Calculated properties

Calculations on barium zirconium tin oxide (Ba2ZrSnO6) (P4/mmm) with MACE-MPA-0 (machine-learned potential) yield a bulk modulus of 141 GPa.
With DFT-r2SCAN, we obtain for LiZn (Fd-3m) a bulk modulus of 46 GPa.